Simulation summary

Q: What does DFT (PBE) give for ScBiFe2O6 (R3)?
A: The magnetic moment per atom is 0.60 Bohr magnetons per atom.

Q: What does AM05 give for the Zr-Mn compound ZrMn2 (Fd-3m) (with the lattice vectors of ZrV2)?
A: The magnetic moment per atom is 0.71 Bohr magnetons per atom.

Q: What does r2SCAN meta-GGA give for Heusler MnRu2Ge (remark: not the ground state)?
A: The magnetic moment per atom is 0.77 Bohr magnetons per atom.

When unstrained Ni3Fe (Cu3Au type, Pm-3m) is measured, the saturation moment per atom is 1.2 μB (ordered, approximate).
Q: What does DFT (PBE) give for Ni3Fe (R-3m) (+2% biaxial strain in the (0001) plane)?
A: The magnetic moment per atom is 1.10 Bohr magnetons per atom.

Q: What does DFT (PBEsol) give for the strontium titanium ruthenium oxide Sr2TiRuO6 (P4/mmm) (external pressure of 4.5 GPa)?
A: The magnetic moment per atom is 0.05 Bohr magnetons per atom.

Q: What does DFT (PBE) give for Cr2AgTe4 (Fd-3m)?
A: The magnetic moment per atom is 0.78 Bohr magnetons per atom.

Task: estimate the DFT-LDA result for VO2 (vanadium dioxide) (Pmc2_1) (remark: not the ground state; doubtful: the cell's symmetry or starting geometry may have kept it from a lower structure).
Answer: magnetic moment per atom 0.00 Bohr magnetons per atom

Q: What does DFT (PBEsol) give for brannerite-type manganese metavanadate (C2/m) (-1% isotropic strain within the (010) plane)?
A: The magnetic moment per atom is 0.55 Bohr magnetons per atom.

Q: What does DFT-LDA give for Rb2OsBr6 (Fm-3m)?
A: The magnetic moment per atom is 0.22 Bohr magnetons per atom.

Task: estimate the DFT (PBE) result for AgCrTiS4 (P2/m) (on the lattice of AgCrHfS4).
Answer: magnetic moment per atom 0.43 Bohr magnetons per atom

Q: What does rVV10 give for the Co-Al compound CoAl2 (P-3m1)?
A: The magnetic moment per atom is 0.17 Bohr magnetons per atom.

Q: What does HSE06 hybrid DFT give for the niobium vanadium oxide Nb3VO8 (Cmmm) (-1% [010] uniaxial strain) (remark: not the ground state)?
A: The magnetic moment per atom is 0.33 Bohr magnetons per atom.

Q: What does DFT (PBEsol) give for the Co-Ni-Cu compound Co2Ni3Cu3 (P4mm) (+2% isotropic strain within the (110) plane) (remark: doubtful)?
A: The magnetic moment per atom is 0.59 Bohr magnetons per atom.

Task: estimate the RPBE result for an atomically thin sheet of manganese bismuth telluride MnBi2Te4 (biaxially strained in plane by +2%).
Answer: magnetic moment per atom 0.71 Bohr magnetons per atom

Q: What does PBE+U give for NbNi5O8 (C2/m)?
A: The magnetic moment per atom is 0.07 Bohr magnetons per atom.

Q: What does mBJ give for MnO2 (manganese dioxide) (P4_2nm) (+1% [110] uniaxial strain, lateral dimensions fixed)?
A: The magnetic moment per atom is 0.00 Bohr magnetons per atom.